Relaxed structures from a DFT study of these cases:
- a Si dangling bond (backed by three C) with added Br near the interface of nitrided SiO2 on the polar faces of 4H-SiC
- a Si dangling bond (backed by three C) near the interface of nitrided SiO2 on the polar faces of 4H-SiC

They can include metastable forms and reference structures, such as a clean host or a free molecule. Learned potentials proposed many of the starting structures, and made any amorphous part.

A periodic cell (BrC83H2N13O62Si122), relaxed in r2SCAN:
283
Lattice="11.0972 0 0 -0.4268 11.089 0 -0.4669 -0.38 26.8402" pbc="T T T"
C 7.99 0.707 0.547
C 2.032 2.061 0.714
C 3.292 7.291 0.693
C 0.215 7.95 0.682
C 10.136 2.941 0.796
C 6.346 6.518 0.754
N 5.009 1.381 0.923
C 1.222 5.061 0.865
N 8.379 8.79 0.884
N 5.409 9.57 0.864
N 2.454 10.253 0.94
N 10.548 10.974 0.896
N 7.099 3.611 0.969
N 4.197 4.288 0.971
N 9.255 5.827 1.003
Si 9.733 1.138 1.308
Si 5.032 7.856 1.278
Si 1.999 8.554 1.329
Si 10.05 9.291 1.291
Si 7.108 10.012 1.252
Si 1.581 0.327 1.359
Si 6.684 1.906 1.351
Si 3.762 2.592 1.361
Si 0.77 3.335 1.424
Si 8.782 4.139 1.427
Si 5.846 4.78 1.433
Si 2.95 5.518 1.426
Si 8.054 7.079 1.401
Si 4.143 10.762 1.359
Si -0.153 6.253 1.463
C 1.58 0.382 3.248
C 9.686 1.138 3.212
C 6.712 1.861 3.241
C 4.997 7.777 3.195
C 1.995 8.501 3.227
C 10.128 9.243 3.206
C 7.131 10.033 3.182
C 4.144 10.738 3.247
C 3.715 2.596 3.257
C 0.749 3.338 3.291
C 8.834 4.092 3.295
C 5.859 4.833 3.299
C 2.885 5.568 3.293
C -0.117 6.292 3.314
C 7.983 7.061 3.275
Si 8.84 10.491 3.842
Si 6.279 0.145 3.875
Si 3.289 0.874 3.889
Si 0.302 1.609 3.882
Si 8.409 2.358 3.886
Si 5.428 3.094 3.896
Si 2.456 3.833 3.91
Si 10.549 4.565 3.919
Si 7.559 5.333 3.918
Si 4.586 6.068 3.902
Si 1.593 6.791 3.905
Si 9.693 7.543 3.902
Si 6.702 8.302 3.856
Si 3.712 9.01 3.86
Si 0.724 9.743 3.87
C 8.836 10.486 5.75
C 6.276 0.144 5.777
C 3.29 0.879 5.783
C 0.3 1.613 5.774
C 8.412 2.357 5.78
C 5.432 3.1 5.785
C 2.448 3.84 5.793
C 10.549 4.575 5.798
C 7.558 5.33 5.799
C 4.58 6.069 5.789
C 1.587 6.796 5.795
C 9.688 7.543 5.789
C 6.695 8.288 5.766
C 3.711 9.01 5.769
C 0.727 9.742 5.769
Si 1.581 0.376 6.394
Si 9.69 1.116 6.389
Si 6.707 1.866 6.41
Si 3.727 2.606 6.407
Si 0.736 3.341 6.404
Si 8.833 4.091 6.402
Si 5.852 4.83 6.416
Si 2.876 5.569 6.41
Si -0.128 6.31 6.406
Si 7.979 7.056 6.412
Si 4.994 7.79 6.411
Si 2.007 8.52 6.415
Si 10.117 9.264 6.405
Si 7.129 10.005 6.4
Si 4.141 10.736 6.406
C 1.582 0.373 8.275
C 9.688 1.113 8.269
C 6.704 1.872 8.301
C 3.731 2.612 8.286
C 0.734 3.345 8.285
C 8.826 4.098 8.276
C 5.846 4.83 8.306
C 2.875 5.57 8.289
C -0.136 6.317 8.284
C 7.979 7.054 8.307
C 4.99 7.786 8.305
C 2.002 8.52 8.314
C 10.116 9.269 8.301
C 7.125 10.003 8.296
C 4.137 10.736 8.304
Si -0.119 -0.097 8.931
Si 7.984 0.639 8.927
Si 4.995 1.376 8.934
Si 2.032 2.087 8.884
Si 10.092 2.847 8.863
Si 7.128 3.603 8.931
Si 4.142 4.336 8.944
Si 1.161 5.103 8.887
Si 9.264 5.815 8.931
Si 6.27 6.555 8.939
Si 3.283 7.288 8.947
Si 0.288 8.031 8.947
Si 8.41 8.78 8.936
Si 5.417 9.505 8.938
Si 2.427 10.244 8.949
C 2.041 2.078 10.747
C 10.083 2.847 10.712
C 1.16 5.116 10.749
C -0.114 -0.088 10.84
C 7.985 0.648 10.824
C 4.989 1.378 10.829
C 7.134 3.611 10.827
C 9.265 5.814 10.838
C 6.27 6.556 10.837
C 8.409 8.789 10.833
C 5.409 9.496 10.839
C 4.143 4.339 10.855
C 3.268 7.28 10.853
C 0.272 8.028 10.856
C 2.419 10.24 10.861
Si 0.728 3.345 11.151
Si 9.706 1.157 11.434
Si 6.697 1.887 11.439
Si 8.861 4.074 11.438
Si 7.982 7.06 11.443
Si 7.116 10.016 11.444
Si 1.586 0.404 11.502
Si 3.7 2.611 11.462
Si 5.861 4.834 11.481
Si 2.839 5.551 11.487
Si -0.125 6.287 11.49
Si 4.972 7.762 11.477
Si 1.976 8.507 11.483
Si 10.112 9.289 11.48
Si 4.136 10.74 11.459
C 0.73 3.339 12.876
C 9.721 1.186 13.332
C 6.682 1.902 13.307
C 7.982 7.076 13.324
C 7.106 10.029 13.333
C 4.133 10.729 13.349
C 3.684 2.622 13.372
C 8.898 4.063 13.354
C 5.9 4.845 13.4
C 2.818 5.515 13.425
C -0.133 6.264 13.446
C 4.948 7.735 13.394
C 1.954 8.498 13.367
C 10.102 9.319 13.395
C 1.587 0.425 13.497
Si 6.249 0.183 13.946
Si 0.355 1.849 13.901
Si 8.403 2.374 13.931
Si 2.208 3.747 13.892
Si -0.377 4.392 13.904
Si 7.659 5.337 13.941
Si 6.667 8.293 13.918
Si 3.666 9.005 13.922
Si 8.804 10.572 13.947
Si 3.329 0.9 14.012
Si 5.417 3.14 13.994
Si 9.672 7.589 13.977
Si 4.541 5.971 14.061
Si 1.564 6.747 14.086
Si 0.707 9.754 14.08
C 0.732 3.306 15.196
O 3.438 9.001 15.539
O 3.635 0.983 15.637
O 8.391 2.214 15.575
O 7.989 5.424 15.551
O 8.571 10.776 15.58
N 6.303 0.455 15.683
O 4.518 5.67 15.7
N 9.526 7.744 15.694
N 5.367 3.118 15.755
N 0.713 9.441 15.831
N 1.647 6.817 15.866
Br 6.431 8.391 16.112
Si 7.924 0.774 16.201
Si 5.054 1.482 16.297
H 0.716 3.28 16.285
Si 2.118 8.465 16.303
Si 9.022 6.28 16.457
Si 5.003 4.501 16.74
O 10.41 5.423 16.697
Si -0.627 8.764 16.718
Si 0.642 6.257 17.185
O 6.132 5.157 17.714
O 0.049 7.681 17.739
O 7.908 0.85 17.785
O 3.915 3.934 17.847
O 8.313 6.645 17.836
O 2.597 8.459 17.826
O 4.914 1.523 17.917
O 9.738 9.662 17.851
O 1.193 5.655 18.611
Si 6.926 6.269 18.572
O 0.333 0.603 18.805
Si 4.01 2.593 18.769
O 6.032 7.598 18.817
O 2.533 1.986 18.999
Si 10.033 10.454 19.226
Si 7.643 0.371 19.298
Si 2.497 8.848 19.377
O 6.084 10.289 19.369
O 2.13 10.421 19.444
Si 1.747 0.728 19.592
O 9.047 -0.204 19.813
Si 5.574 8.793 19.806
O 7.459 5.689 19.973
Si 0.711 6.362 20.032
O 3.978 8.734 19.995
O 10.172 6.181 20.139
O 1.454 7.827 20.099
O 7.421 1.724 20.155
O 4.654 2.812 20.227
O -0.362 9.789 20.568
Si 8.844 5.478 20.787
O 8.984 3.854 20.936
O 1.393 0.866 21.182
O 6.209 8.412 21.232
Si 7.941 2.683 21.369
O 1.231 5.638 21.392
Si 5.149 2.608 21.749
Si 0.215 10.656 21.839
O 6.573 3.366 21.928
O 5.449 1.059 22.156
O 8.59 6.152 22.227
O 7.615 10.387 22.172
O 8.661 1.797 22.521
Si 6.616 9.191 22.567
O 10.536 0.001 22.803
O 4.002 3.109 22.758
O 1.286 9.898 22.794
Si 8.981 0.293 23.021
Si 1.315 5.774 22.995
O 5.335 9.818 23.316
O 2.361 6.92 23.442
Si 7.745 6.598 23.508
O 7.355 8.154 23.517
Si 5.289 0.249 23.55
O 1.849 4.367 23.555
O 6.41 5.693 23.664
O -0.082 6.12 23.726
O 3.726 0.232 23.872
Si 3.201 3.652 24.042
Si 2.05 10.354 24.157
O 8.612 -0.01 24.586
O 4.603 7.31 24.689
O 6.14 0.903 24.786
O 4.214 4.671 24.785
Si 5.31 5.854 24.827
O 8.65 6.497 24.822
Si 3.007 7.521 24.787
O 2.594 9.057 24.93
O 1.516 0.121 25.127
O 2.66 2.525 25.07
Si 10.149 6.04 25.092
O -0.046 2.141 25.204
O 8.285 2.365 25.343
Si 7.603 0.871 25.517
O 10.017 4.458 25.461
Si 1.433 1.644 25.678
Si 9.75 2.904 25.818
O 2.538 6.7 26.116
O -0.273 7.144 26.112
O 6.143 5.862 26.206
H 0.803 4.685 26.615

A periodic cell (BrC83H2N13O62Si122, charge +2), relaxed in r2SCAN:
283
Lattice="11.0972 0 0 -0.4268 11.089 0 -0.4669 -0.38 26.8402" pbc="T T T"
C 7.982 0.707 0.538
C 2.024 2.059 0.706
C 6.335 6.513 0.74
C 3.279 7.28 0.669
C 0.214 7.941 0.663
C 10.128 2.941 0.786
N 5.002 1.38 0.918
C 1.213 5.056 0.857
N 8.375 8.789 0.881
N 5.403 9.572 0.859
N 2.449 10.255 0.937
N 10.541 10.974 0.891
N 7.09 3.61 0.964
N 4.188 4.284 0.968
N 9.246 5.826 1.001
Si 7.103 10.017 1.233
Si 1.573 0.332 1.343
Si 9.723 1.141 1.29
Si 6.678 1.904 1.335
Si 3.751 2.587 1.345
Si 5.027 7.865 1.263
Si 1.994 8.567 1.319
Si 10.045 9.297 1.275
Si 4.138 10.766 1.346
Si 0.761 3.329 1.41
Si 8.774 4.134 1.412
Si 5.836 4.774 1.421
Si 2.94 5.508 1.415
Si -0.161 6.244 1.45
Si 8.049 7.081 1.389
C 1.575 0.38 3.241
C 9.681 1.135 3.202
C 6.706 1.859 3.234
C 4.987 7.774 3.182
C 1.991 8.496 3.215
C 10.125 9.238 3.197
C 7.125 10.031 3.174
C 4.139 10.737 3.241
C 3.708 2.593 3.25
C 0.741 3.335 3.283
C 8.827 4.09 3.287
C 5.85 4.83 3.293
C 2.877 5.565 3.287
C -0.125 6.289 3.306
C 7.973 7.059 3.269
Si 6.694 8.304 3.847
Si 8.83 10.494 3.83
Si 6.271 0.146 3.866
Si 3.281 0.875 3.88
Si 0.293 1.609 3.872
Si 8.4 2.357 3.875
Si 5.419 3.092 3.886
Si 2.447 3.83 3.9
Si 10.541 4.562 3.908
Si 7.551 5.33 3.907
Si 4.577 6.065 3.892
Si 1.585 6.787 3.895
Si 9.685 7.541 3.892
Si 3.706 9.015 3.853
Si 0.715 9.748 3.861
C 8.831 10.481 5.741
C 6.27 0.14 5.771
C 3.284 0.875 5.779
C 0.295 1.608 5.767
C 8.406 2.353 5.773
C 5.426 3.096 5.779
C 2.442 3.836 5.787
C 10.543 4.571 5.791
C 7.551 5.326 5.792
C 4.574 6.066 5.783
C 1.581 6.793 5.789
C 9.681 7.539 5.782
C 6.688 8.285 5.759
C 3.705 9.007 5.763
C 0.721 9.737 5.762
Si 1.577 0.373 6.388
Si 9.686 1.11 6.381
Si 6.703 1.861 6.405
Si 3.723 2.601 6.402
Si 0.733 3.336 6.396
Si 8.83 4.084 6.396
Si 5.848 4.824 6.41
Si 2.872 5.562 6.404
Si -0.132 6.302 6.4
Si 7.973 7.049 6.406
Si 4.99 7.783 6.407
Si 2.003 8.513 6.412
Si 10.112 9.257 6.401
Si 7.124 9.998 6.394
Si 4.137 10.73 6.402
C 1.574 0.37 8.272
C 9.68 1.109 8.263
C 6.696 1.87 8.296
C 3.723 2.61 8.283
C 0.726 3.343 8.28
C 8.817 4.096 8.271
C 5.838 4.828 8.301
C 2.868 5.567 8.284
C -0.145 6.315 8.28
C 7.97 7.051 8.302
C 4.981 7.784 8.301
C 1.994 8.518 8.312
C 10.108 9.266 8.297
C 7.118 10.001 8.291
C 4.129 10.734 8.301
Si -0.125 -0.103 8.933
Si 7.979 0.633 8.927
Si 4.991 1.37 8.936
Si 2.028 2.083 8.886
Si 10.086 2.841 8.861
Si 7.124 3.598 8.932
Si 4.139 4.332 8.945
Si 1.158 5.099 8.886
Si 9.259 5.81 8.931
Si 6.265 6.549 8.94
Si 3.278 7.282 8.949
Si 0.283 8.025 8.949
Si 8.404 8.774 8.936
Si 5.412 9.499 8.94
Si 2.423 10.239 8.952
C 2.034 2.075 10.748
C 10.072 2.847 10.708
C 1.15 5.118 10.746
C -0.123 -0.089 10.838
C 7.975 0.647 10.821
C 4.98 1.378 10.828
C 7.125 3.611 10.825
C 9.256 5.814 10.835
C 6.26 6.556 10.835
C 8.4 8.789 10.83
C 5.399 9.495 10.838
C 4.134 4.34 10.853
C 3.26 7.279 10.851
C 0.262 8.026 10.854
C 2.41 10.24 10.86
Si 0.712 3.35 11.155
Si 9.693 1.16 11.441
Si 6.684 1.891 11.447
Si 8.849 4.078 11.445
Si 7.97 7.063 11.45
Si 1.572 0.405 11.515
Si 3.688 2.614 11.472
Si 5.849 4.836 11.49
Si 2.826 5.553 11.497
Si -0.138 6.289 11.501
Si 4.96 7.763 11.486
Si 1.962 8.508 11.492
Si 10.1 9.291 11.489
Si 7.103 10.018 11.452
Si 4.124 10.742 11.468
C 0.727 3.333 12.877
C 9.713 1.184 13.332
C 6.674 1.902 13.309
C 7.975 7.075 13.323
C 7.097 10.029 13.333
C 3.678 2.623 13.373
C 8.893 4.059 13.354
C 5.895 4.844 13.401
C 2.811 5.513 13.427
C -0.139 6.258 13.447
C 4.94 7.733 13.395
C 1.946 8.495 13.366
C 10.094 9.318 13.395
C 4.125 10.729 13.351
C 1.579 0.423 13.497
Si 0.343 1.849 13.911
Si 8.393 2.374 13.944
Si 2.197 3.748 13.905
Si -0.385 4.392 13.919
Si 6.657 8.294 13.933
Si 3.655 9.006 13.933
Si 6.239 0.184 13.961
Si 3.319 0.902 14.025
Si 5.407 3.143 14.011
Si 7.652 5.338 13.951
Si 9.661 7.591 13.989
Si 8.792 10.572 13.958
Si 4.532 5.971 14.076
Si 1.555 6.75 14.103
Si 0.696 9.752 14.095
C 0.722 3.304 15.202
O 3.426 9.003 15.543
O 3.627 0.985 15.641
O 8.385 2.213 15.58
O 7.985 5.422 15.552
O 8.56 10.778 15.582
N 6.296 0.459 15.687
O 4.51 5.667 15.704
N 9.513 7.745 15.697
N 5.361 3.119 15.76
N 0.702 9.438 15.832
N 1.644 6.818 15.868
Br 6.422 8.39 16.116
Si 7.917 0.775 16.22
Si 5.046 1.485 16.315
H 0.705 3.277 16.29
Si 2.11 8.468 16.321
Si 9.017 6.276 16.467
O 10.411 5.422 16.679
Si 10.457 8.765 16.73
Si 4.998 4.503 16.759
Si 0.638 6.253 17.194
O 6.132 5.162 17.716
O 0.044 7.678 17.735
O 7.896 0.85 17.796
O 8.31 6.641 17.84
O 2.591 8.465 17.835
O 4.907 1.526 17.926
O 3.907 3.932 17.851
O 9.72 9.661 17.852
O 1.189 5.65 18.61
Si 6.925 6.27 18.588
O 0.343 0.584 18.795
Si 4.003 2.596 18.787
O 6.037 7.605 18.81
O 2.529 1.984 19.011
Si 10.031 10.451 19.231
Si 7.64 0.372 19.317
Si 2.499 8.846 19.395
O 6.084 10.288 19.379
O 2.14 10.419 19.464
Si 1.746 0.721 19.602
O 9.05 -0.196 19.819
Si 5.576 8.79 19.814
O 7.459 5.691 19.985
Si 0.711 6.355 20.038
O 3.982 8.72 20.002
O 10.173 6.179 20.141
O 1.454 7.818 20.102
O 7.419 1.728 20.167
O 4.658 2.826 20.234
O -0.365 9.774 20.564
Si 8.847 5.479 20.796
O 8.986 3.858 20.947
O 1.376 0.859 21.187
O 6.215 8.401 21.236
Si 7.946 2.685 21.381
O 1.236 5.622 21.39
Si 5.152 2.61 21.756
Si 0.208 10.641 21.838
O 6.577 3.363 21.947
O 5.436 1.057 22.154
O 8.598 6.16 22.234
O 7.594 10.399 22.172
O 8.673 1.799 22.528
Si 6.608 9.192 22.568
O 10.529 -0.027 22.808
O 4.005 3.114 22.765
O 1.283 9.886 22.793
Si 8.979 0.288 23.016
Si 1.322 5.766 22.989
O 5.318 9.81 23.313
O 2.374 6.911 23.434
Si 5.276 0.243 23.543
Si 7.746 6.613 23.507
O 7.352 8.166 23.528
O 1.846 4.366 23.572
O 6.411 5.704 23.665
O -0.071 6.128 23.723
O 3.716 0.226 23.882
Si 3.203 3.651 24.045
Si 2.04 10.348 24.154
O 8.612 -0.009 24.587
O 4.6 7.311 24.726
O 6.129 0.897 24.784
O 4.213 4.672 24.799
Si 5.309 5.852 24.822
O 8.651 6.511 24.828
Si 3.004 7.524 24.775
O 2.573 9.051 24.942
O 1.506 0.115 25.129
O 2.663 2.524 25.079
Si 10.148 6.039 25.073
O -0.051 2.145 25.197
O 8.272 2.372 25.342
Si 7.594 0.874 25.496
O 10.014 4.464 25.463
Si 1.428 1.642 25.661
Si 9.742 2.905 25.799
O 2.524 6.693 26.114
O -0.268 7.15 26.108
O 6.147 5.859 26.207
H 0.795 4.676 26.607

A periodic cell (BrC83H2N13O62Si122, charge +1, net moment 1 μB), relaxed in r2SCAN:
283
Lattice="11.0972 0 0 -0.4268 11.089 0 -0.4669 -0.38 26.8402" pbc="T T T"
C 7.983 0.705 0.543
C 2.025 2.058 0.709
C 6.339 6.514 0.747
C 3.284 7.287 0.683
C 0.209 7.946 0.674
C 10.13 2.939 0.79
N 5.002 1.379 0.92
C 1.215 5.058 0.86
N 8.373 8.788 0.881
N 5.403 9.569 0.861
N 2.448 10.252 0.938
N 10.541 10.972 0.892
N 7.092 3.608 0.966
N 4.19 4.285 0.969
N 9.248 5.825 1.001
Si 7.102 10.012 1.242
Si 1.574 0.327 1.349
Si 9.726 1.137 1.298
Si 6.678 1.903 1.342
Si 5.026 7.857 1.267
Si 1.992 8.555 1.321
Si 10.044 9.291 1.281
Si 3.754 2.588 1.351
Si 0.763 3.331 1.416
Si 8.775 4.135 1.418
Si 5.839 4.777 1.425
Si 2.943 5.514 1.418
Si 8.048 7.078 1.393
Si 4.137 10.761 1.35
Si -0.16 6.249 1.455
C 1.574 0.38 3.244
C 9.68 1.135 3.207
C 6.705 1.859 3.237
C 4.989 7.774 3.188
C 1.989 8.498 3.221
C 10.123 9.24 3.201
C 7.125 10.031 3.178
C 4.138 10.736 3.243
C 3.709 2.593 3.253
C 0.742 3.335 3.286
C 8.827 4.09 3.29
C 5.851 4.83 3.296
C 2.878 5.565 3.289
C -0.124 6.289 3.31
C 7.975 7.059 3.272
Si 6.695 8.301 3.849
Si 8.832 10.491 3.834
Si 6.271 0.144 3.868
Si 3.282 0.873 3.882
Si 0.295 1.608 3.875
Si 8.402 2.356 3.879
Si 5.421 3.092 3.889
Si 2.448 3.831 3.903
Si 10.542 4.563 3.911
Si 7.552 5.331 3.91
Si 4.578 6.065 3.895
Si 1.586 6.788 3.898
Si 9.685 7.541 3.895
Si 3.706 9.01 3.854
Si 0.716 9.743 3.863
C 8.83 10.482 5.745
C 6.27 0.141 5.773
C 3.284 0.876 5.78
C 0.294 1.61 5.77
C 8.406 2.354 5.776
C 5.426 3.096 5.782
C 2.442 3.837 5.789
C 10.543 4.572 5.794
C 7.551 5.327 5.795
C 4.574 6.066 5.785
C 1.581 6.793 5.791
C 9.682 7.54 5.785
C 6.689 8.285 5.762
C 3.705 9.007 5.765
C 0.721 9.739 5.765
Si 1.576 0.373 6.389
Si 9.685 1.112 6.383
Si 6.702 1.862 6.406
Si 3.722 2.602 6.402
Si 0.731 3.337 6.398
Si 8.829 4.086 6.398
Si 5.847 4.826 6.412
Si 2.871 5.564 6.405
Si -0.133 6.305 6.402
Si 7.973 7.051 6.408
Si 4.989 7.785 6.407
Si 2.002 8.515 6.412
Si 10.112 9.26 6.402
Si 7.123 10 6.395
Si 4.136 10.731 6.402
C 1.574 0.371 8.273
C 9.681 1.111 8.265
C 6.697 1.87 8.298
C 3.724 2.611 8.284
C 0.727 3.343 8.281
C 8.818 4.097 8.274
C 5.839 4.829 8.303
C 2.868 5.568 8.286
C -0.144 6.315 8.281
C 7.971 7.052 8.304
C 4.982 7.784 8.302
C 1.995 8.519 8.312
C 10.109 9.267 8.298
C 7.118 10.001 8.293
C 4.13 10.735 8.302
Si -0.125 -0.101 8.932
Si 7.979 0.635 8.926
Si 4.99 1.372 8.934
Si 2.027 2.084 8.885
Si 10.086 2.843 8.861
Si 7.124 3.599 8.931
Si 4.138 4.333 8.944
Si 1.157 5.1 8.886
Si 9.259 5.811 8.931
Si 6.265 6.551 8.939
Si 3.278 7.284 8.948
Si 0.282 8.027 8.947
Si 8.404 8.777 8.936
Si 5.412 9.501 8.939
Si 2.422 10.241 8.95
C 2.034 2.076 10.746
C 10.074 2.847 10.71
C 1.152 5.117 10.747
C -0.122 -0.089 10.838
C 7.976 0.647 10.822
C 4.981 1.378 10.828
C 7.126 3.61 10.825
C 9.257 5.814 10.836
C 6.261 6.556 10.836
C 8.401 8.789 10.831
C 5.401 9.496 10.838
C 4.135 4.339 10.853
C 3.26 7.28 10.851
C 0.264 8.027 10.855
C 2.411 10.24 10.86
Si 0.717 3.347 11.153
Si 9.695 1.158 11.438
Si 6.687 1.889 11.443
Si 8.852 4.076 11.443
Si 7.972 7.061 11.447
Si 7.106 10.017 11.448
Si 1.575 0.405 11.509
Si 3.691 2.613 11.467
Si 5.851 4.835 11.486
Si 2.828 5.553 11.493
Si -0.135 6.288 11.496
Si 4.962 7.762 11.482
Si 1.965 8.508 11.488
Si 10.102 9.29 11.485
Si 4.126 10.741 11.463
C 0.724 3.337 12.876
C 9.713 1.185 13.332
C 6.674 1.902 13.308
C 7.975 7.075 13.323
C 7.098 10.029 13.332
C 4.125 10.729 13.349
C 3.677 2.623 13.372
C 8.892 4.061 13.354
C 5.894 4.845 13.401
C 2.81 5.515 13.426
C -0.14 6.261 13.447
C 4.94 7.734 13.395
C 1.947 8.497 13.365
C 10.094 9.319 13.394
C 1.579 0.424 13.495
Si 0.345 1.849 13.905
Si 8.394 2.374 13.939
Si 2.199 3.748 13.898
Si -0.384 4.393 13.912
Si 7.652 5.338 13.946
Si 6.658 8.293 13.926
Si 3.657 9.005 13.928
Si 6.24 0.184 13.954
Si 3.32 0.901 14.018
Si 5.408 3.141 14.003
Si 9.663 7.59 13.983
Si 8.794 10.571 13.952
Si 4.533 5.971 14.069
Si 1.556 6.75 14.095
Si 0.697 9.754 14.086
C 0.725 3.304 15.199
O 3.428 9.004 15.54
O 3.627 0.985 15.638
O 8.384 2.212 15.578
O 7.984 5.423 15.551
O 8.56 10.776 15.58
N 6.294 0.457 15.684
O 4.508 5.667 15.701
N 9.516 7.746 15.694
N 5.36 3.119 15.757
N 0.703 9.441 15.83
N 1.642 6.82 15.867
Br 6.421 8.39 16.114
Si 7.915 0.773 16.211
Si 5.045 1.483 16.306
H 0.709 3.278 16.287
Si 2.109 8.47 16.312
Si 9.017 6.279 16.462
O 10.408 5.424 16.686
Si -0.638 8.767 16.723
Si 4.997 4.502 16.75
Si 0.637 6.257 17.189
O 6.129 5.162 17.712
O 0.042 7.681 17.736
O 7.895 0.845 17.791
O 8.309 6.644 17.837
O 2.585 8.475 17.831
O 4.904 1.523 17.921
O 3.909 3.933 17.851
O 9.724 9.663 17.851
O 1.189 5.654 18.609
Si 6.925 6.269 18.58
O 0.34 0.591 18.799
Si 4.004 2.595 18.781
O 6.036 7.601 18.818
O 2.529 1.988 19.012
Si 10.031 10.453 19.228
Si 7.64 0.37 19.31
Si 2.494 8.85 19.389
O 6.083 10.286 19.38
O 2.137 10.424 19.468
Si 1.744 0.727 19.603
O 9.049 -0.198 19.817
Si 5.573 8.789 19.814
O 7.459 5.682 19.976
Si 0.709 6.359 20.036
O 3.977 8.722 19.997
O 10.17 6.179 20.14
O 1.45 7.824 20.1
O 7.419 1.726 20.162
O 4.659 2.818 20.231
O -0.365 9.781 20.566
Si 8.844 5.476 20.792
O 8.987 3.853 20.944
O 1.373 0.866 21.188
O 6.204 8.403 21.241
Si 7.944 2.682 21.377
O 1.232 5.631 21.39
Si 5.152 2.608 21.754
Si 0.208 10.647 21.84
O 6.576 3.363 21.94
O 5.443 1.057 22.157
O 8.589 6.156 22.229
O 7.6 10.389 22.173
O 8.667 1.793 22.525
Si 6.607 9.188 22.573
O 10.528 -0.023 22.809
O 4.003 3.111 22.761
O 1.285 9.892 22.791
Si 8.976 0.285 23.02
Si 1.316 5.77 22.993
O 5.324 9.814 23.32
O 2.366 6.915 23.438
Si 5.28 0.246 23.549
Si 7.741 6.602 23.508
O 7.35 8.157 23.526
O 1.845 4.365 23.562
O 6.406 5.696 23.663
O -0.08 6.123 23.723
O 3.718 0.231 23.875
Si 3.199 3.651 24.043
Si 2.044 10.35 24.154
O 8.606 -0.013 24.587
O 4.6 7.309 24.708
O 6.13 0.901 24.788
O 4.211 4.67 24.793
Si 5.307 5.851 24.825
O 8.647 6.497 24.823
Si 3.003 7.52 24.783
O 2.585 9.054 24.934
O 1.509 0.115 25.127
O 2.658 2.523 25.073
Si 10.146 6.038 25.082
O -0.052 2.138 25.2
O 8.276 2.367 25.342
Si 7.595 0.871 25.508
O 10.015 4.458 25.46
Si 1.428 1.641 25.669
Si 9.743 2.902 25.807
O 2.526 6.696 26.114
O -0.276 7.143 26.11
O 6.144 5.856 26.205
H 0.795 4.681 26.611
